Simulation summary

Q: What does rev-vdW-DF2 on r2SCAN+rVV10 geometries give for free-standing monolayer 1H-MoS$_{2}$ with one Re_Mo substitutional defect and one adsorbed Ag atom (remark: not checked against measurements)?
A: The permeation barrier across the sheet, referenced to the landing site is 5.43 eV.

Q: What does r2SCAN+rVV10//rev-vdW-DF2 give for the reaction Ru(acac)* → Ru* + acac* on Ru(0001) (acac: acetylacetonate) (remark: the same calculation in rev-vdW-DF2 missed its lab check)?
A: The reaction barrier measured from the adsorbed reactant is 0.49 eV.

Task: estimate the PBE0-D3(BJ)/SMD//B3LYP-D4 result for the oxidation of the Si–C bond in SiF$_{3}$-CH$_{3}$ (a cluster model of a low-k organosilicate dielectric) by aqueous H$_{2}$SO$_{5}$ (extra explicit H2O: 3, etchant: 1 M and preassociated, oxidation: multistep) (remark: this method missed its lab check; B3LYP-D4 and ωB97M-V disagree, so the saddle may be misplaced).
Answer: largest free energy barrier at 25 °C measured from the reactants or any preceding minimum 135.2 kJ/mol and base-10 logarithm of the per-bond Eyring rate in s⁻¹ at 25 °C and a pre-associated etchant concentration of 1 mol L⁻¹ -10.9

Task: estimate the r2SCAN result for the 24 In atoms in amorphous InGaZnO4 of low density (5.24 g/cm³) (defect-free, quenched sample 7) (remark: such values missed their lab check, which had only other elements; a learned potential made the glass).
Answer: site-averaged absolute value of C_Q for ¹¹⁵In (all In sites) 206 MHz, magnitude of the ¹¹⁵In quadrupole coupling constant C_Q averaged over the 4 atoms with 4 O nearest neighbors 282 MHz, magnitude of the ¹¹⁵In quadrupole coupling constant C_Q averaged over the 14 atoms with 5 O nearest neighbors 195 MHz and magnitude of the ¹¹⁵In quadrupole coupling constant C_Q averaged over the 6 atoms with 6 O nearest neighbors 182 MHz

Task: estimate the HSE06 on r2SCAN+rVV10 geometries result for a 4-layer WSe$_{2}$ slab with stacking order AbA BcB CaC AbA (sites labeled bottom to top, uppercase for anions, external vertical electric field D/ε0, upward taken as positive, frozen geometry) (remark: not checked against measurements).
Answer: calculated band gap under an applied electric field of -2 V/nm 1.453 eV, calculated band gap under an applied electric field of 0 V/nm 1.679 eV and calculated band gap under an applied electric field of 2 V/nm 1.234 eV

Q: What does r2SCAN+rVV10 give for dicobalt hexacarbonyl tert-butylacetylene adsorbed on Si(111), with one CH3 on each top Si atom (associative (non-dissociative) adsorption at 0.87 nm⁻²)?
A: The slab deformation energy is 0.03 eV, the deformation energy of the adsorbate is 0.01 eV, the interaction term of the adsorption energy, with adsorbate and surface in their deformed geometries is -0.72 eV and the E$_{ads}$,nl (nonlocal dispersion part of the adsorption energy) is -0.57 eV.

Task: estimate the transition-state theory on r2SCAN+rVV10 result for the etch step (*Ge)2(*GeH)GeF + HF(g) → (*Ge)(*GeH)GeF2 + *GeH (HF breaking the Ge-Ge back bond) on germanium (100) surface in the 2×1 reconstruction with one hydrogen atom at each end of every dimer (A$_{cell}$ = 1.28 nm²) (remark: this method missed its lab check on barriers).
Answer: log10 of the forward rate per vacant site (s⁻¹) from the gas at a reactant partial pressure of 1 Torr and 25 °C -15.3, log10 of the forward rate per vacant site (s⁻¹) from the gas at a reactant partial pressure of 1 Torr and 250 °C -7.6, log10 of the forward rate per vacant site (s⁻¹) from the gas at a reactant partial pressure of 1 Torr and 600 °C -3.3, decadic logarithm of the barrier-crossing rate constant in s⁻¹ from the adsorbed state at 25 °C -14.4, decadic logarithm of the barrier-crossing rate constant in s⁻¹ from the adsorbed state at 250 °C -3.0 and decadic logarithm of the barrier-crossing rate constant in s⁻¹ from the adsorbed state at 600 °C 3.1

Q: What does transition-state theory on rev-vdW-DF2//r2SCAN+rVV10 give for HfCl4 adsorbed on a full inhibitor layer of dichlorodimethylsilane (bound by SiMe2Cl2 + H* → SiC2H6Cl* + HCl; 2.6 per nm²) on amorphous Si$_{3}$N$_{4}$ with surface densities of 4.3 NH$_{2}$ and 4.3 NH per nm² (at a gas pressure of 10 Pa, in a 1.16 nm² simulation cell) (remark: not checked against measurements; one patch of a glass that a learned potential made; the slab has a lower form; with estimated vibrations)?
A: The log10 θ$_{eq}$ of the intact molecule at 250 °C, neglecting reactions is -10.3.